hexagonal Na2HfH6 (sodium hafnium hydride) (space group P-62m, no. 189) | r²SCAN, static, by perturbation theory | powder-averaged static SHG coefficient 1.08 pm/V | largest zero-frequency second-harmonic coefficient d for co-polarized fields 1.56 pm/V
trigonal NaLaMgH6 (sodium lanthanum magnesium hydride) (space group P3m1, no. 156) | r²SCAN, static, by perturbation theory | powder-averaged static SHG coefficient 2.07 pm/V | largest zero-frequency second-harmonic coefficient d for co-polarized fields 2.63 pm/V
rhombohedral Al2 B2 Ca1 O7 (space group R32, no. 155) | r²SCAN, static, by perturbation theory | powder-averaged static SHG coefficient 0.85 pm/V | largest zero-frequency second-harmonic coefficient d for co-polarized fields 1.23 pm/V
orthorhombic Al1 Mg2 Sb1 Te2 (space group Imm2, no. 44) | r²SCAN, static, by perturbation theory | powder-averaged static SHG coefficient 21.43 pm/V | largest zero-frequency second-harmonic coefficient d for co-polarized fields 31.34 pm/V
cubic Cs2BeTiO4 (cesium beryllium titanium oxide) (space group F-43m, no. 216) | r²SCAN, static, by perturbation theory | powder-averaged static SHG coefficient 4.04 pm/V | largest zero-frequency second-harmonic coefficient d for co-polarized fields 5.52 pm/V
orthorhombic Cl1 O4 Pb1 Re1 (space group Pmn21, no. 31) | r²SCAN, static, by perturbation theory | powder-averaged static SHG coefficient 1.69 pm/V | largest zero-frequency second-harmonic coefficient d for co-polarized fields 2.40 pm/V
cubic rubidium tetrahydroborate (space group F-43m, no. 216) | r²SCAN, static, by perturbation theory | powder-averaged static SHG coefficient 0.04 pm/V | largest zero-frequency second-harmonic coefficient d for co-polarized fields 0.05 pm/V
monoclinic Cs2 Se3 Te1 (space group Cm, no. 8) | r²SCAN, static, by perturbation theory | powder-averaged static SHG coefficient 26.05 pm/V | largest zero-frequency second-harmonic coefficient d for co-polarized fields 56.12 pm/V